| Crystal | Symmetry | Theory | Energy relative to the I-42d order [meV/atom] |
|---|---|---|---|
| CuGaS2 | Amm2 | PBEsol | 89.33 |
| ordered Mg0.5Cd0.5Se | Pmn21 | PBEsol | 0.134 |